| crystal | symmetry | system | theory | result | experimental value |
|---|---|---|---|---|---|
| NdCu₃Ga₄O₁₂ | Im3̄, #204 | - | r2SCAN+U | shear modulus μ 116 GPa; Young's modulus 295 GPa | - |
| RuIr₂Te₆ | C2/m, #12 | - | HSE06 | crystal density 9.52 g/cm^3; energy above the convex hull of competing phases 185 meV/atom | - |
| RbSn₃As₃ | Pnma, #62 | - | r2SCAN+rVV10 | net magnetic moment μ 0.0 μ_B/atom | - |
| Fe(SeO3)F | P21/c | - | r2SCAN+U | average sound velocity v_m 3.17 km s⁻¹; highest acoustic velocity v_max over all propagation directions 6.99 km s⁻¹; minimum sound velocity over all directions 2.34 km s⁻¹; polycrystalline specific acoustic impedance ρv_L 22.7 MRayl; Cahill–Watson–Pohl κ_L,min at T = 300 K 0.99 W/mK | - |
| GeP₂S₆ | R3, #146 | - | HSE06 | valence-band N_v*K* at the HSE06 level 10.0; HSE06 hole effective mass along the lightest direction 1.42 m0; largest eigenvalue of the HSE06 hole effective mass tensor 4.41 m0; HSE06 minimum direct VB1–VB2 splitting near the VBM 0.02 eV; assured HSE06 complexity factor for holes 7.2; assured hole density-of-states effective mass (HSE06) 6.63 m0 | - |
| La2Sn2O7 | Fd-3m | temperature: 300 | Boltzmann equation in the hybrid HSE06 | average κ_L at 300 K (HSE06, BTE) 6.45 W/mK; lowest directional lattice thermal conductivity at 300 K from the Boltzmann transport equation with HSE06 6.45 W/mK; max-to-min anisotropy ratio of the phonon thermal conductivity at 300 K from HSE06 BTE calculations 1.00; mode-averaged relative phonon linewidth ⟨Γ/ω⟩ (HSE06 + BTE, 300 K) 2.30 %; wave-like tunneling fraction of κ_L at 300 K from the Boltzmann transport equation with HSE06 7.00 % | - |
| Pd₅Ga₂Ge | Pbam, #55 | - | r2SCAN | net magnetic moment μ 0.0 μ_B/atom | - |
| Nb₄CrSi₃(210) slab | I4/mcm, #140 | nonmagnetic calculation | PBEsol | workfunction 4.3 eV | - |
| Bi₂FeGaO₆ | P1, #1 | - | derived from displacements and Berry phases for the dielectric response (r2SCAN+U) | average polar-mode frequency ⟨ω⟩ 84 cm⁻¹ | - |
| Mg₂MnF₆ | P4₂/mnm, #136 | - | r2SCAN+U | wavenumber of the lowest optical phonon at the Γ point 71 cm⁻¹ | - |
| KBaYB₆O₁₂ | R3, #146 | - | r2SCAN | shear modulus μ 26 GPa; Young's modulus 66 GPa | - |
| YHf₂N₃ | P3̄m1, #164 | - | isotropic Eliashberg theory in r2SCAN | superconducting critical temperature T_c (isotropic Migdal–Eliashberg, r2SCAN) 4.4 K | - |
| monocalcium silicate-walstromite | - | - | r2SCAN, of the electrons alone, at long wavelengths | birefringence 0.030; RI 1.674 | size of the birefringence = 0.014 (wollastonite, triclinic, at 589 nm, natural mineral), refractive index = 1.632 (wollastonite, at 589 nm, single listed value) |
| CsBaCoF₆ | F4̄3m, #216 | - | r2SCAN+U | maximum thickness-extensional electromechanical coupling k_t² 3.4 %; largest d_33 over all crystal orientations 15.7 pC/N; e_33,max 0.50 C/m²; maximum e31,f 0.56 C/m²; maximum piezoelectric voltage constant g_33 127.0 mV m/N; highest thin-film figure of merit for energy harvesting (e31,f²/ε) 2.7 GPa | - |
| Mg3Ag | P63/mmc | - | r2SCAN | net magnetic moment μ 0.0 μ_B/atom | - |
| MgZr₄N₅(310) slab | I4/m, #87 | - | r2SCAN | workfunction 2.1 eV | - |